DFT results

According to MACE-MPA-0 (machine-learned potential), Cu3VSe4 (copper vanadium selenide) (space group No. 215) (input structure in space group P-43m) has a ΔE relative to Imm2 of -137.0 meV/atom.
According to LDA, In3Se (space group R-3m) (remark: doubtful: it includes the strain energy of another functional's geometry) has a ΔE relative to Imm2 of -40.87 meV/atom.
At the AM05 level, Mo1 Nb1 (space group No. 166) (remark: doubtful: it includes the strain energy of another functional's geometry) shows a ΔE relative to Imm2 of 382.8 meV/atom.